First-principles data

Formula  Symmetry  System  Theory  Remark  Result
TiB3N4  #6  -  PET-OMAD-S (machine-learned potential)  -  lowest Γ-point phonon frequency excluding acoustic modes (imaginary reported as negative) 186.0 cm^-1
TaRhPtCu  F-43m  -  HISS  -  lowest Γ-point phonon frequency excluding acoustic modes (imaginary reported as negative) 139.6 cm^-1
Rh10SnPb  #12  +1% uniaxial strain along [100]  PET-OMat-S (machine-learned potential)  -  lowest Γ-point phonon frequency excluding acoustic modes (imaginary reported as negative) 71.36 cm^-1
Ca2Rh2Zn  Immm  -  PET-OMAD-S (machine-learned potential)  -  lowest Γ-point phonon frequency excluding acoustic modes (imaginary reported as negative) 89.27 cm^-1
SnIn4Se7  #164  -  rVV10  -  lowest Γ-point phonon frequency excluding acoustic modes (imaginary reported as negative) -61.15 cm^-1
MnFe2Co3  #123  +2.4% biaxial strain in the (110) plane  PBEsol  -  lowest Γ-point phonon frequency excluding acoustic modes (imaginary reported as negative) 137.4 cm^-1
monoclinic NiP2  C2/c  +3% biaxial strain in the (010) plane, other dimensions held  GAM  -  lowest Γ-point phonon frequency excluding acoustic modes (imaginary reported as negative) 130.1 cm^-1
ε-titanium monoxide  -  -  HISS  -  lowest Γ-point phonon frequency excluding acoustic modes (imaginary reported as negative) 263.7 cm^-1
In3Ga3As2Bi4  #25  -  PET-OMAD-S (machine-learned potential)  metallic, and in good metals electrons carry most of the heat; the lattice part leaves out scattering by electrons, so may be too high  lowest Γ-point phonon frequency excluding acoustic modes (imaginary reported as negative) 22.38 cm^-1; orientation-averaged phonon thermal conductivity at 300 K 1.682 W/mK; κl,avg (300 K, no isotope scattering) 1.685 W/mK
wurtzite magnesium telluride  -  +4.5% shear strain between [11-20] and [1-100]  r2SCAN  -  lowest Γ-point phonon frequency excluding acoustic modes (imaginary reported as negative) 40.38 cm^-1; orientationally averaged electronic relative permittivity εr,∞ 4.959; zero-frequency electronic refractive index (directional average) 2.227
ruthenium dinitride  #58  at 9 GPa  optB88-vdW  -  lowest Γ-point phonon frequency excluding acoustic modes (imaginary reported as negative) 187.9 cm^-1
ordered In0.8Ga0.2N  #82  -  PET-MAD-S 1.6 (machine-learned potential)  -  lowest Γ-point phonon frequency excluding acoustic modes (imaginary reported as negative) 122.8 cm^-1